Simulation summary

Compound  Case  Method  Remark  Result
oxygen vacancy in amorphous In–Al–O (In:Al = 2:1)  per-site values, averaged  HSE06 + transition-state theory with r²SCAN prefactors  a learned potential made the glass; not checked against measurements  log10 rate constant (s⁻¹) at 100 °C for the lowest-barrier vacancy migration step, q = +2 5.2; log10 rate constant (s⁻¹) at 250 °C for the lowest-barrier vacancy migration step, q = +2 7.5
V_O in amorphous In-Hf-Zn-O (In:Hf:Zn = 3:1:2 at. ratio)  per-site values, averaged  HISS + transition-state theory with r²SCAN prefactors  a learned potential made the glass; not checked against measurements; leaves out hops that are too fast for the theory, which lowers the mean  log10 rate constant (s⁻¹) at 250 °C for the lowest-barrier vacancy migration step, q = +2 7.2; log10 rate constant (s⁻¹) at 400 °C for the lowest-barrier vacancy migration step, q = +2 8.5
hydrogen interstitial (H_i) in amorphous Ga-Zn oxide with Ga:Zn = 1:1  per-site values, averaged  r²SCAN + transition-state theory  a learned potential made the glass; not checked against measurements  log10 of the intersite proton jump rate in Hz at 100 °C, lowest-barrier hop between O sites, charge state +1 4.8
interstitial N2 in a-InGaZnO4  averaged over sites neighbouring voids  HISS + transition-state theory with r²SCAN prefactors  a learned potential made the glass; not checked against measurements; a lower hop is often missed; one hop doesn't show how mobile it is  lg of the lowest-barrier N2 hop rate in s⁻¹ at 100 °C and charge 0 -11.5; lg of the lowest-barrier N2 hop rate in s⁻¹ at 250 °C and charge 0 -4.7; lg of the lowest-barrier N2 hop rate in s⁻¹ at 400 °C and charge 0 -1.0